| Compound | Space group | Method | Result |
|---|---|---|---|
| trigonal Ni3CuGa2 intermetallic | #164 | r²SCAN | mean Bader charge (Ni) -0.25 e; mean Bader charge (Cu) 0.02 e; mean Bader charge (Ga) 0.36 e |
| Cs2Lu2Sb2S | I4/mmm | r2SCAN+rVV10 | mean Bader charge (Cs) 0.71 e; mean Bader charge (Lu) 1.72 e; mean Bader charge (Sb) -1.69 e; mean Bader charge (S) -1.48 e |
| TlBa2SbO6 | Fm-3m | r²SCAN | mean Bader charge (Tl) 1.71 e; mean Bader charge (Ba) 1.60 e; mean Bader charge (Sb) 3.04 e; mean Bader charge (O) -1.33 e |
| rhombohedral Nb6C3N | #146 | r²SCAN | mean Bader charge (Nb) 1.25 e; mean Bader charge (C) -1.91 e; mean Bader charge (N) -1.76 e |
| CsRbSiTe3 | C2/m | r2SCAN+rVV10 | mean Bader charge (Cs) 0.78 e; mean Bader charge (Rb) 0.80 e; mean Bader charge (Si) 0.97 e; mean Bader charge (Te) -0.85 e |
| tetragonal PtAg2Zn5 intermetallic | #139 | r²SCAN | mean Bader charge (Pt) -1.12 e; mean Bader charge (Ag) -0.23 e; mean Bader charge (Zn) 0.32 e |
| tetragonal magnesium indium telluride Mg3InTe4 | #121 | r2SCAN+rVV10 | mean Bader charge (Mg) 1.60 e; mean Bader charge (In) 0.64 e; mean Bader charge (Te) -1.36 e |
| monoclinic lanthanum platinum silicide LaPt2Si2 | #14 | r²SCAN | mean Bader charge (La) 1.64 e; mean Bader charge (Pt) -1.55 e; mean Bader charge (Si) 0.73 e |
| monoclinic Ag2Zn3Al2 intermetallic | #12 | r²SCAN | mean Bader charge (Ag) -0.82 e; mean Bader charge (Zn) 0.02 e; mean Bader charge (Al) 0.79 e |
| tetragonal Ta3VFe2 intermetallic | #123 | r²SCAN | mean Bader charge (Ta) 0.45 e; mean Bader charge (V) 0.33 e; mean Bader charge (Fe) -0.83 e |
| trigonal La3Zn2Sn intermetallic | #164 | r²SCAN | mean Bader charge (La) 1.19 e; mean Bader charge (Zn) -0.98 e; mean Bader charge (Sn) -1.61 e |
| monoclinic Ag2Hf(BO3)2 | #12 | r²SCAN | mean Bader charge (Ag) 0.71 e; mean Bader charge (Hf) 2.80 e; mean Bader charge (B) 2.42 e; mean Bader charge (O) -1.51 e |